Calculated properties

With HSE06, we obtain for Os_Ti in rutile (O₂Ti) (charge +3, spin 1/2, about D2h symmetry, nucleus: Ti with 6 O at 1.85 to 2.07 Å, 3.07 Å from the atom with the most spin, mean of 2 alike) (remark: not checked against measurements; the sign means little, as η is near 1) a quadrupole coupling eQVzz/h of ⁴⁷Ti of 12.1 MHz and a field-gradient asymmetry η of 0.93.
Calculations on Y_Sn in rutile O₂Sn (P4₂/mnm) (M_tot = 1 μ_B at q = 0, M_tot = 0 μ_B at q = -1) with HISS (remark: this method missed its lab check) yield a transition level above valence band (0/-1) of 1.18 eV and a transition level below conduction band (0/-1) of 2.87 eV.
Calculations on the elementary step Si₃H₈* → SiH₃SiHSiH₃* + H* on Mo₃Si(110) (Si termination) with CO pre-adsorbed at 3.0 per nm² (slab area 1.35 × 10⁻¹⁴ cm² per cell) with r2SCAN+rVV10//rev-vdW-DF2 (remark: the same calculation in rev-vdW-DF2 missed its lab check on clean surfaces' barriers; an adsorbate has partly split) yield a reverse activation barrier from the separately adsorbed products of 0.74 eV.
With binary-encounter-Bethe (BEB) theory on G0W0 levels//ωB97X-D3(BJ), we obtain for gaseous Ta(O)Me2 (name: dimethyloxotantalum) (remark: not checked against measurements) a total electron-impact ionization cross section at 50 eV of 12.9 Å², a total electron-impact ionization cross section at 70 eV of 13.5 Å², a total electron-impact ionization cross section at 100 eV of 13.1 Å², a total electron-impact ionization cross section at 200 eV of 10.4 Å², a total electron-impact ionization cross section at 500 eV of 6.13 Å² and a total electron-impact ionization cross section at 1000 eV of 3.72 Å².
With TASK on r2SCAN+rVV10 geometries, we obtain for γ-InSe (R3m) with Ge on 6.25% of the In sites (1.1×10²¹ cm⁻³) (bulk layered crystal, periodic array of neutral dopants, site beside 3 Se and 1 In (in its layer's upper half, along z), at the undoped r2SCAN+rVV10 lattice, site symmetry 3m, no spin-orbit coupling) (remark: not checked against measurements; another form is close in energy, and other methods may prefer it; its carriers are neither clearly free nor bound; the conduction band edge is ill-defined) a shift on doping of the lowest level into which the conduction band edge splits (minority spin) of -0.749 eV, a spectral weight of the lowest level into which the conduction band edge splits (minority spin) of 30 %, a shift on doping of the second-lowest level into which the conduction band edge splits (minority spin) of 0.154 eV and a spectral weight of the second-lowest level into which the conduction band edge splits (minority spin) of 65 %.
With PBEsol, we obtain for tetragonal (P42/nmc) ZrO2 with N on 3.12% of the anion sites and Cl on 3.12% of the anion sites (stress-free, Zr32O60N2Cl2 cell) (remark: the same calculation in r2SCAN+rVV10 missed its lab check; the tetragonal cell is distorted, and is tetragonal only on average) an energy relative to the polar Pca21 phase of 26.2 meV per formula unit.
With r2SCAN+rVV10, we obtain for the etch step (*N)SiF3 + HF(g) + H2O(g) → *NH + H2O(g) + SiF4(g) (HF breaking the last Si-N back bond, with H2O as the proton's relay; once the site has reacted with 2 HF) on amorphous Si₃N₄ surface with 4.3 F/nm² and 4.3 NH/nm² (surface Si with pre-reaction bonds to F of 1.57, 1.57 and 1.58 Å and to N of 1.68 Å, of which the 1.68 Å one breaks, lateral cell area 1.16 nm²) (remark: its edge-sharing tetrahedra may be unusually reactive; one patch of a glass that a learned potential made; one site of one small amorphous model; the reference surface relaxed to a lower form; the surface is metastable, as it has a lower form) a zero-point correction to the reaction energy (from the separated reactants to the separated products) of 0.08 eV.
Calculations on interstitial C near the interface of SiO2 on 4H-SiC(11-20) (1.3 Å into the amorphous SiO2 from interface 2, bonded to 1 C + 1 H + 1 O + 1 Si at charge +2, bonded to 1 O + 2 Si at charge -2) with r2SCAN (remark: one site in one model; one charge is only metastable; includes a wider rearrangement of the stack; the defect moves or rebonds away from this site; the same calculation in HSE06 missed its lab check) yield a transition level above valence band of 4H-SiC (0/-1) of 3.88 eV and a transition level above valence band of 4H-SiC (0/-2) of 3.61 eV.
With rev-vdW-DF2, we obtain for a cluster of 3 Sn atoms on Si(111) with each top Si atom bonded to one CH₃ (putative global minimum, unreacted with the surface) (remark: the same calculation in r2SCAN+rVV10 missed its lab check; may include a change of the surface itself; the program warned about an electronic state) a binding energy per atom against free atoms (positive if bound) of 2.00 eV.
Calculations on the O atom (of those within 4 Å) whose 1s level changes most at an O vacancy (charge +2) in amorphous In-Ga-Zn-O (In:Ga:Zn = 2:1:1) with r2SCAN (remark: such values missed their lab check; a learned potential made the glass; some sites aren't minima in HSE06; some sites include a lasting rearrangement of the glass) yield a size of the quadrupole coupling C_Q of ¹⁷O (mean over the 3 sites where it's bonded to 3 In and 1 Ga) of 3.58 MHz and a size of the quadrupole coupling C_Q of ¹⁷O (mean over the 6 sites where it's bonded to 1 In, 1 Ga and 1 Zn) of 4.37 MHz.
With ωB97M-V//ωB97X-D3(BJ), we obtain for the gas-phase ion-pair formation e⁻ + HfF(NMe2)3 → HfF(NMe2)2⁻ + NMe2⁺ (rearranged) + e⁻ (remark: not checked against measurements) a thermochemical threshold energy at 0 K of 9.51 eV.
With r2SCAN with half a core hole, we obtain for an O atom (neighbours Ga at 1.93 Å (which has 4 O), Ga at 2.17 Å (6 O), In at 2.21 Å (6 O), In at 2.22 Å (5 O)) in amorphous indium gallium oxide with an atomic In:Ga ratio of 1:5 (defect-free quenched configuration #2, spectral broadening 1 eV, measured ZnO peak used as the energy calibration standard) (remark: such values missed their lab check; a learned potential made the glass) an onset of the O K-edge absorption (where the cross-section reaches 0.25 Mb) of 532.08 eV, a centroid of the O K-edge absorption (over 528 to 548 eV) of 538.53 eV, a peak energy of the O K-edge absorption (1st of 3 peaks) of 533.8 eV, a peak energy of the O K-edge absorption (2nd of 3 peaks) of 535.3 eV and a peak energy of the O K-edge absorption (3rd of 3 peaks) of 539.2 eV.